DFT results

formula, system, method, remark, result
gas-phase abstraction Ru(cod)(CO)3 + NH2 → Ru(cyclo[CH2CH2CHCHCH2CHCHCH])(CO)3 + NH3, "cod: 1,5-cyclooctadiene", transition-state theory with Eckart tunneling on PBE0-D3(BJ)//ωB97X-D3(BJ), not checked against measurements, log₁₀ of the rate coefficient in cm³ molecule⁻¹ s⁻¹ at 100 °C in the high-pressure limit -13.0; log₁₀ of the rate coefficient in cm³ molecule⁻¹ s⁻¹ at 200 °C in the high-pressure limit -13.0; log₁₀ of the rate coefficient in cm³ molecule⁻¹ s⁻¹ at 300 °C in the high-pressure limit -13.0; log₁₀ of the rate coefficient in cm³ molecule⁻¹ s⁻¹ at 400 °C in the high-pressure limit -13.0
wurtzite GaN, "(H_i–Fe_Ga) defect complex, N↑ − N↓ equivalent to 5 μB at q = +1 and 4 μB at q = 0, higher-lying local minimum at q = 0", DD-r2SCAN, "a lower electronic state was found; from an extrapolated curve; such barriers missed their lab check, and real ones can be far lower", classical electron capture barrier at charge +1 from the configuration coordinate diagram 0.24 eV
zinc-blende Si0.5Ge0.5, "(v_Si–B_Si) defect complex, ordered-alloy cell, N↑ − N↓ equivalent to 1 μB with defect charge 0 and 2 μB with defect charge -1", DFT-r2SCAN, the spin is unsure, mass-weighted atomic displacement between the relaxed 0 and -1 charge states 1.77 amu^½ Å; ΔR_max between charge states 0 and -1 0.11 Å
"OH-covered monoclinic HfO2(-111) (2.3 terminal OH nm⁻², 2.3 bridging OH nm⁻²)", "band of the umbrella of CH3 bonded to Al (one mode per cell) at the reacting site after the step O-H* + AlMe3 → O-AlMe2* + CH4, cell covering 1.3 square nanometres", r2SCAN+rVV10, not checked against measurements; the product may have lower forms, IR intensity per cell with the field normal to the surface 17 km/mol
c-Si, "(Te_Si–C_Si) defect complex, charge +1, spin 1/2, about C3v symmetry, nucleus: Si with 1 C at 1.92 Å and 3 Si at 2.36 to 2.41 Å, 1.92 Å from the atom with the most spin, mean of 3 alike", DFT-HSE06, "sensitive to the k-mesh; rough, as it's sensitive to the k-mesh; the isotropic part lacks core polarization", smallest-magnitude principal value of the ²⁹Si hyperfine tensor 23.6 MHz; intermediate-magnitude principal value of the ²⁹Si hyperfine tensor 24.9 MHz; largest-magnitude principal value of the ²⁹Si hyperfine tensor 26.2 MHz
1L CuSbP2Se6 (CuInP2S6 prototype), "without the polar distortion, at its own equilibrium lattice", DFT-r2SCAN, not checked against measurements, ΔE relative to the polar state 145.22 meV per 10-atom cell
c-In2O3, "(Mo_In–Ga_In) defect complex, charge +2, spin 1/2, on the In site with 6 O at a mean 2.19 Å and the In site with 6 O at a mean 2.19 Å, about C1 symmetry, nucleus: Ga with 5 O at 1.89 to 2.10 Å, part of the defect, 3.51 Å from the atom with the most spin", DD-PBE0 on HSE06 geometries, the isotropic part lacks core polarization, isotropic hyperfine parameter a(⁶⁹Ga) 13.1 MHz; ⁶⁹Ga anisotropic hyperfine parameter b (A∥ = a + 2b) 0.55 MHz
hydroxylated anatase TiO2 (001) facet with 4.7 singly coordinated OH groups per nm², "surface O atom (bonded to 2 H and Ti; donating an H bond to O; 0.4 Å above the adsorbate-free surface's top heavy atom) beside reacted MeSO3H (split into CH3O3S (on Ti) and H (on O)), adsorbate coverage of 0.78 per nm²", PBEsol ΔSCF on r2SCAN+rVV10 geometries, "its lab check passed, but had no case like this; the real surface's full reconstruction is left out; other products may be lower", "O 1s core ionization energy (relative to the vacuum level of the surface with no adsorbate, calibrated using one experimental peak) 539.10 eV; O 1s relative binding energy (substrate line set to zero) 3.41 eV"
Mn diffusion along the coincidence interface of Ru(0001) with β-Si3N4(0001), "lattices matched 25:3 by surface cells, in-plane rotation 30°, Si3N4 lattice strained to fit by 2.6% and 2.6%", DFT-r2SCAN, this method missed its lab check; an idealized interface, energy difference between substitutional Mn and the most stable state of Mn there 0.00 eV; energy of the Mn–vacancy complex on Ru sites above the most stable Mn configuration there 0.92 eV; Mn interstitial(cy) energy relative to the Mn ground-state configuration there 0.45 eV
amorphous phase of As2Se3, "reaction Se-Se + HCl → Se-Cl + H-Se of one molecule with one Se-Se bond, site-averaged over 2 representative bonds", r2SCAN+rVV10, "barely checked against measurements; a learned potential made the glass; probably about 0.2 eV too low, to judge by coupled cluster on molecules; many such bonds gave no path; at some sites a higher saddle may lie on the way", TS energy (relative to the isolated molecule and bare glass) 1.21 eV; activation energy relative to the molecule's lowest-energy state next to the bond 1.45 eV
a bilayer of GaSe-type GaInS2 (S-Ga-In-S from the bottom) on SnS2 in AbC CaaC stacking, "sites lettered from the bottom, anions in capitals, strained to a common lattice", optB86b-vdW, not checked against measurements, "energy relative to AbC AbbA stacking 81.04 meV per unit cell; vdW gap d_vdW (atomic plane to atomic plane) 3.705 Å; Δφ (electrostatic potential in vacuum, above minus below) -352.2 mV"
O atom in an interstitial position near the boundary between orthorhombic Hf0.5Zr0.5O2(100) and amorphous SiO2, "1.6 Å into the orthorhombic Hf0.5Zr0.5O2 from interface 2, bonded to 2 Hf + 1 O + 1 Zr at charge +2, bonded to 1 Hf + 2 Zr at charge -2", DFT-r2SCAN, one site in one model; includes a wider rearrangement of the stack; the defect moves or rebonds away from this site; the same calculation in HSE06 missed its lab check, CTL (0/-2) relative to the o-Hf0.5Zr0.5O2 VBM 1.33 eV